Calculated properties

1. Zr$_{2}$TiSi in P4$_{2}$/n, No. 86, (130) facet: r²SCAN WF 3.34 eV
2. TiV$_{2}$Mn$_{2}$ in I4/mmm, No. 139, (105) facet: r²SCAN WF 4.62 eV
3. Ti$_{2}$GeSeS$_{4}$ in P2$_{1}$/m, No. 11, (10$\bar{1}$) facet: r²SCAN WF 5.29 eV
4. Na in P4$_{2}$/mnm, No. 136, (310) facet: r²SCAN WF 2.79 eV [expt.: Na (phase not stated): work function = 2.75 eV (polycrystal or average over low-index faces)]
5. LiPd$_{4}$ in I4/m, No. 87, (110) facet: r²SCAN WF 3.77 eV
6. ThRu$_{2}$B$_{2}$ in Fddd, No. 70, (101) facet: r²SCAN WF 4.00 eV
7. Ti3Tl2B4 in R-3m, (0001) surface: r²SCAN WF 4.17 eV
8. ZrMnAl in Cmcm, No. 63, (101) facet: r²SCAN WF 3.87 eV